DFT results

Compound & Space group & Case & Functional & Result \\
\hline
HfTiNbN$_3$ & P$\bar{3}$m1, No. 164 & +3% uniaxial strain along [0001] & PET-OMat-S (machine-learned potential) & ΔE vs. the undeformed cell 7.677 meV atom⁻¹; tension-positive uniaxial stress 7.688 GPa \\
HfZrSn2S8 & - & sheet & r²SCAN & calculated band gap 0.61 eV \\
AlB$_5$N$_6$ & P$\bar{6}$2m, No. 189 & +1.5% uniaxial strain along [1-100] & PET-MAD-S 1.6+D3(BJ) (machine-learned potential) & ΔE vs. the undeformed cell 4.406 meV atom⁻¹; tension-positive uniaxial stress 9.907 GPa \\
GeSb2S4 & I-4m2 & - & PET-OMat-S (machine-learned potential) & cell volume per atom 23.5 Å3/atom \\
AgCuAl2 & Pmm2 & - & PET-MAD-S 1.6 (machine-learned potential) & cell volume per atom 15.0 Å3/atom \\
NiPdSi$_2$ & P2$_1$/m, No. 11 & - & LDA & E$_{form}$ -0.58 eV per atom \\
GeSi$_7$ & Cmm2, No. 35 & at 3 GPa & Tersoff (force field) & cell volume per atom 20.9 Å3/atom \\
NbMo$_3$ & P2/m, No. 10 & - & PBEsol & electronic density of states near the Fermi level (within about 0.2 eV) 0.493 states/eV per atom; average electron speed at the Fermi level 7.044 10⁵ m/s \\